Calculated properties

| Crystal | Space group | System | Method | Remark | Result |
|---|---|---|---|---|---|
| CaMg3H4P4 | P2 | - | r²SCAN | doubtful: it relaxed to a cell whose proportions differ from the given one's by over 8% | lowest optical-branch frequency at the BZ center (negative for an imaginary mode) 96.36 cm⁻¹ |
| Cd4MgSeTe4 | R3m | - | PET-OMat-S (machine-learned potential) | - | lowest optical-branch frequency at the BZ center (negative for an imaginary mode) 19.93 cm⁻¹ |
| MnAu2Ga | Fm-3m | on the lattice of MnCu2Ga | r²SCAN | - | lowest optical-branch frequency at the BZ center (negative for an imaginary mode) 146.0 cm⁻¹ |
| Mg2AsH | R-3m | - | HSE06 | - | lowest optical-branch frequency at the BZ center (negative for an imaginary mode) -426.4 cm⁻¹ |
| ordered Ba0.5Sr0.5O2 | Cmmm | +1% biaxial strain in the (100) plane, other dimensions held | PBEsol | - | lowest optical-branch frequency at the BZ center (negative for an imaginary mode) -126.8 cm⁻¹; relative permittivity ε_r (electronic contribution, averaged over directions) 3.504; direction-averaged n(0) 1.872 |
| SnGe4Se4Te | R3m | +0.75% biaxial strain in the (0001) plane | r²SCAN | - | lowest optical-branch frequency at the BZ center (negative for an imaginary mode) 33.19 cm⁻¹ |
| CdZnSSe | P3m1 | -1.6% biaxial strain in the (0001) plane | Stillinger-Weber (force field) | - | lowest optical-branch frequency at the BZ center (negative for an imaginary mode) 40.21 cm⁻¹ |
| Rb2BiSbO4 | C2 | - | PBEsol | - | lowest optical-branch frequency at the BZ center (negative for an imaginary mode) 53.47 cm⁻¹; relative permittivity ε_r (electronic contribution, averaged over directions) 3.925; direction-averaged n(0) 1.981 |
| chalcopyrite CdSnP2 | I-42d | +2.25% shear strain between [001] and [100] | MACE-MPA-0 (machine-learned potential) | - | lowest optical-branch frequency at the BZ center (negative for an imaginary mode) 52.24 cm⁻¹ |
| Ag7Sn | Fm-3m | +1% biaxial strain in the (111) plane | GFN1-xTB (tight binding) | - | lowest optical-branch frequency at the BZ center (negative for an imaginary mode) 65.28 cm⁻¹ |
| 2H-AuAlO2 | P6_3/mmc | - | r²SCAN | - | lowest optical-branch frequency at the BZ center (negative for an imaginary mode) 58.99 cm⁻¹ |
| CsCo2P2 | I4/mmm | +1.6% uniaxial strain along [001], other dimensions held | PBEsol | - | lowest optical-branch frequency at the BZ center (negative for an imaginary mode) 70.99 cm⁻¹ |